Calculated properties

fluorite-type niobium dihydride, +2.4% uniaxial strain along [001]; PBEsol; ρ0λ within the basal plane: 8.576 10⁻¹⁶ Ω m²; ρλ product along [001]: 7.344 10⁻¹⁶ Ω m²; energy relative to the unstrained structure: 2.544 meV atom⁻¹; uniaxial stress (tension positive): 4.507 GPa
cubic tungsten (W) in Im-3m, No. 229, -2% biaxial strain in the (111) plane; LDA; ρ0λ within the basal plane: 7.093 10⁻¹⁶ Ω m²; ρλ product along [001]: 7.031 10⁻¹⁶ Ω m²; energy relative to the unstrained structure: 21.59 meV atom⁻¹; direction-averaged in-plane stress σip (positive for tension): -11.50 GPa
HfTaCN in P3m1; PBEsol; ρ0λ within the basal plane: 28.95 10⁻¹⁶ Ω m²; ρλ product along [001]: 11.73 10⁻¹⁶ Ω m²
yuanjiangite (AuSn), at 2 GPa; PBEsol; ρ0λ within the basal plane: 10.21 10⁻¹⁶ Ω m²; ρλ product along [001]: 11.88 10⁻¹⁶ Ω m²
trigonal discandium carbide (Sc2C) in P-3m1, No. 164; PBEsol; ρ0λ within the basal plane: 11.76 10⁻¹⁶ Ω m²; ρλ product along [001]: 36.88 10⁻¹⁶ Ω m²
AlB2-type NbB2 in P6/mmm; r²SCAN; ρ0λ within the basal plane: 6.061 10⁻¹⁶ Ω m²; ρλ product along [001]: 5.839 10⁻¹⁶ Ω m²
tetragonal MoRuNiAl in P4mm, No. 99, on the lattice of TaRuNiAl; PBEsol; ρ0λ within the basal plane: 6.564 10⁻¹⁶ Ω m²; ρλ product along [001]: 10.25 10⁻¹⁶ Ω m²
B1 titanium carbide, +1.2% biaxial strain in the (001) plane; rev-vdW-DF2; ρ0λ within the basal plane: 24.52 10⁻¹⁶ Ω m²; ρλ product along [001]: 25.59 10⁻¹⁶ Ω m²; energy relative to the unstrained structure: 5.054 meV atom⁻¹; direction-averaged in-plane stress σip (positive for tension): 6.670 GPa